Calculated properties

In4Ga4As4BiSb3 [R3m] was studied in LDA, where its mixing energy relative to InGaAsBi and InGaAsSb in the R3m structure equals 0.959 meV atom⁻¹.